Zn<sub>2</sub>CdHg<sub>3</sub>Te<sub>6</sub> (Cm, monoclinic) was studied in DFT-r2SCAN, where its shortest interatomic distance d<sub>min</sub> equals 2.656 angstrom. Within DFT-PBEsol, thortveitite-type Mg<sub>2</sub>P<sub>2</sub>O<sub>7</sub> is found to have a shortest interatomic distance d<sub>min</sub> of 1.531 angstrom. Within DFT-PBE, MgCu<sub>2</sub>TiO<sub>4</sub> (C2/m, monoclinic) is found to have a shortest interatomic distance d<sub>min</sub> of 1.840 angstrom. Within DFT-PBE, Pt<sub>3</sub>Se<sub>4</sub>Te<sub>2</sub> (C2/m, monoclinic) is found to have a shortest interatomic distance d<sub>min</sub> of 2.543 angstrom. Within DFT-PBEsol, In<sub>3</sub>Al<sub>2</sub>GaN<sub>6</sub> (Cm, monoclinic) is found to have a shortest interatomic distance d<sub>min</sub> of 1.864 angstrom. TiNbSiGe (Cm, monoclinic) was studied in DFT-PBE, where its shortest interatomic distance d<sub>min</sub> equals 2.546 angstrom. Within DFT-r2SCAN, TiTaGe2Si2 (C2) is found to have a shortest interatomic distance d<sub>min</sub> of 2.555 angstrom. SiGeN<sub>2</sub>O (P2<sub>1</sub>, monoclinic) was studied in DFT-PBE, where its shortest interatomic distance d<sub>min</sub> equals 1.651 angstrom. CaYAgGe (C2/m, monoclinic) was studied in DFT-PBE, where its shortest interatomic distance d<sub>min</sub> equals 2.704 angstrom. Within DFT-PBE, LaYO<sub>3</sub> (P2<sub>1</sub>/m, monoclinic) is found to have a shortest interatomic distance d<sub>min</sub> of 2.233 angstrom. Within DFT-PBE, GaAl<sub>5</sub>P<sub>2</sub>As<sub>4</sub> (Cm, monoclinic) is found to have a shortest interatomic distance d<sub>min</sub> of 2.395 angstrom. Within DFT-PBE, LaLuS<sub>3</sub> (P2<sub>1</sub>/m, monoclinic) is found to have a shortest interatomic distance d<sub>min</sub> of 2.648 angstrom. Pb<sub>5</sub>Se<sub>2</sub>Te<sub>3</sub> (C2/m, monoclinic) was studied in DFT-PBEsol, where its shortest interatomic distance d<sub>min</sub> equals 3.035 angstrom. Within DFT-r2SCAN, Ru2CuAl6 (C2/m) is found to have a shortest interatomic distance d<sub>min</sub> of 2.553 angstrom. Within DFT-PBEsol, Ta2Nb2CN3 (C2/m) is found to have a shortest interatomic distance d<sub>min</sub> of 2.181 angstrom. Within DFT-PBE, CdBiS2Br (C2/m) is found to have a shortest interatomic distance d<sub>min</sub> of 2.603 angstrom. Within DFT-PBE, ZnWO<sub>4</sub> (P2/c, monoclinic) is found to have a shortest interatomic distance d<sub>min</sub> of 1.803 angstrom. NiCu<sub>6</sub> (C2/m, monoclinic) was studied in DFT-PBE, where its shortest interatomic distance d<sub>min</sub> equals 2.524 angstrom. ZnTa2O6 (C2) was studied in DFT-PBEsol, where its shortest interatomic distance d<sub>min</sub> equals 1.807 angstrom. Within DFT-PBE, SiGeO<sub>4</sub> (P2<sub>1</sub>, monoclinic) is found to have a shortest interatomic distance d<sub>min</sub> of 1.624 angstrom. Cu<sub>5</sub>Al (P2/m, monoclinic) was studied in DFT-PBE, where its shortest interatomic distance d<sub>min</sub> equals 2.558 angstrom. Within DFT-PBEsol, Zr2Ti3N5 (C2/m) is found to have a shortest interatomic distance d<sub>min</sub> of 2.087 angstrom. Within DFT-PBEsol, Nb<sub>2</sub>WMo<sub>2</sub> (C2/m, monoclinic) is found to have a shortest interatomic distance d<sub>min</sub> of 2.687 angstrom. Within DFT-PBEsol, Al6P3As2Sb (C2) is found to have a shortest interatomic distance d<sub>min</sub> of 2.389 angstrom.